SnAlSe (P4/nmm)
functional: HSE06
electronic density of states near the Fermi level (within about 0.2 eV): 0.291 states/eV per atom

A15 Mo3Sn (Pm-3n), +0.8% biaxial strain in the (110) plane
functional: HISS
electronic density of states near the Fermi level (within about 0.2 eV): 0.467 states/eV per atom
E_strained − E_unstrained: 2.873 meV/atom
average in-plane stress (σxx + σyy)/2 (tensile > 0): 3.533 GPa

Ta2Co3Cu (R-3m, rhombohedral), applied [0001]–[1-100] shear of +4.5%
functional: WC
electronic density of states near the Fermi level (within about 0.2 eV): 1.071 states/eV per atom
E_strained − E_unstrained: 8.299 meV/atom
shear component of the stress tensor: 4.715 GPa

Si4C3Ge (Pmm2, orthorhombic), biaxially strained by -1% in the (001) plane
functional: PBEsol
electronic density of states near the Fermi level (within about 0.2 eV): 0.107 states/eV per atom
average in-plane stress (σxx + σyy)/2 (tensile > 0): -3.172 GPa